First-principles data

* Ba2Y2O5 (C2/m): LDA (remark: doubtful: it includes the strain energy of another functional's geometry) heat of formation -3.53 eV/atom